Calculated properties

DFT (r2SCAN) predicts that CoZr3Si3 in Cmcm has a r2SCAN resistivity of a square wire of width 8 nm at 300 K of 26.2 μΩ·cm.

DFT (r2SCAN) predicts that ZrYAs2 in R-3m has a r2SCAN resistivity of a square wire of width 8 nm at 300 K of 46.1 μΩ·cm.

DFT (r2SCAN) gives RhRe in Pnma a r2SCAN resistivity of a square wire of width 8 nm at 300 K of 22.5 μΩ·cm.